Simulation summary

Crystal, Case, Method, Remark, Result
interstitial O in the near-interface region of the Al2O3/Al0.25Ga0.75N(0001) system, "4.8 Å into the Al0.25Ga0.75N from interface 1, the Ga face, (0001), of Al0.25Ga0.75N against Al2O3, bonded to 2 Al + 2 Ga at charge +2, bonded to 3 Al at charge -2", HSE06 hybrid DFT, one site in one model; includes a wider rearrangement of the stack; the defect moves or rebonds away from this site; this method missed its lab check, "trap energy E_T − E_V for the 0/-2 transition, with respect to the a-Al2O3 valence band 3.33 eV; (0/-2) charge transition level below the CBM of amorphous Al2O3 2.11 eV"
O vacancy near the amorphous Al2O3/amorphous SiO2 interface, "d_int = 5.2 Å (in a-Al2O3, from interface #1)", HSE06 hybrid DFT, one site in one model; a nearby site is lower; a lower state of another sort isn't counted; includes a wider rearrangement of the stack; a lower structure may be missing; this method missed its lab check, "trap energy E_T − E_V for the +2/0 transition, with respect to the a-Al2O3 valence band 4.27 eV"